Simulation summary

The band of the Si-I stretch of I bonded to Si (mixed with the skeletal bend at SiH2 bonded to I and O; one mode per cell) at the reacting site before the step O-SiH2I* + H2O → O-SiH2(OH)* + HI (earlier: SiH2I2 binds at O-H and loses I as HI) on low-cristobalite SiO2(101) (single-silanol coverage: 4.9 nm⁻²) (1.6 nm² cell) was studied in r2SCAN+rVV10 (remark: not checked against measurements; less sure, as it couples to atoms that were held), where its IR intensity per cell with the field normal to the surface equals 3.8 km/mol.
Within rev-vdW-DF2, the band of the symmetric Mo-O stretch of O bonded to In and Mo (one mode per cell) at the reacting site after the step MoO2Cl2 → MoO2Cl* + Cl* on bare In2O3(111) (bixbyite, Ia-3) (1.8 nm² cell) (remark: not checked against measurements; other bonds also changed, which the equation doesn't show; the product may have lower forms) is found to have an IR intensity per cell with the field normal to the surface of 93 km/mol.
the gas-phase oxidative addition of CH3CH2I to IrCl(CO)3 to form Ir(C2H5)ClI(CO)3 was studied in ωB97X-D3(BJ), where its Hirshfeld atomic charge q(Ir) in the product equals 0.17 e.
Within PBEsol ΔSCF on HSE06 geometries, a Ga atom (bonded to 1 H at 1.84 Å and 4 N at 1.98 to 2.04 Å; bonded to the added H; 4.2 Å into the Al0.25Ga0.75N from the interface at the Ga face (0001) of GaN) at interstitial H (charge -1; 4.8 Å into the Al0.25Ga0.75N from the interface at the Ga face (0001) of GaN) in a stack of pseudomorphic Al0.25Ga0.75N on GaN(0001) (remark: atoms' shifts narrowly missed their lab check; one small model of the interface; the alloy is an ordered stand-in; includes this model's interface dipole) is found to have a Ga 2p binding energy shift referenced to the average in the interior of defect-free GaN of -0.55 eV, a Ga 2p ΔBE (initial-state part, ref. mean BE inside GaN without the defect) of -0.58 eV and a contribution of final-state effects to the gallium 2p XPS peak shift from the mean position inside the GaN without the defect of 0.03 eV.
Dissolved Fe in tungsten (Pm-3n, cubic) was studied in optB86b-vdW on r2SCAN geometries (remark: the same calculation in r2SCAN missed its lab check on differences between solutes), where its equilibrium activation enthalpy of vacancy-assisted diffusion, with its most stable site as the zero of energy equals 6.33 eV.
Within r2SCAN molecular dynamics, the recoil ejection of SiI from the surface of Si(100)-(2×1), with one H on each dimer atom, then modified (H replaced by I: 5.1 per nm²) (kick along the outward normal to the group SiI as a whole, which has 3 Si-Si bonds to the surface and whose Si lies 2.35 Å below the highest atom, 1.18 nm² cell at 0 K) (remark: not checked against measurements; it's so stretched that it may come apart) is found to have an estimated asymptotic outward kinetic energy of SiI for an initial recoil energy of 29.71 eV of 20.04 eV.
Within DFT-LDA, polar orthorhombic (Pca21) HfO2 with Al on 6.25% of the cation sites and Nb on 6.25% of the cation sites ((001) film at 0% biaxial strain, one quasi-random Hf28Al2Nb2O64 cell, uniform polarization reversal with the polar and spacer layers swapping roles) (remark: the same calculation in r2SCAN+rVV10 missed its lab check; real films switch at far lower fields) is found to have an intrinsic coercive field for forward switching, from the steepest slope of the energy path of 25.2 MV/cm and an Ec,int from the path's maximum slope, backward direction of 23.2 MV/cm.
Within HSE06 ΔSCF on r2SCAN+rVV10 geometries, an N atom (in C6H17N2Si; bonded to 2 C and Si, and to Si of the surface; N-C 1.49 to 1.50 Å, N-Si 2.14 Å, N-surface Si 1.80 Å) of reacted SiMe2(NMe2)2 (split into C6H17N2Si (on N and Si) and H (on N)) on pristine (0001) facet of β-phase Si3N4 (coverage 0.67 per nm²) (remark: not checked against measurements; the surface is metastable, as it has a lower form; other products may be lower) is found to have a ΔBE(N 1s) relative to N bonded to 2 C and 1 Si in Me2Si(NMe2)2(g) of 1.47 eV.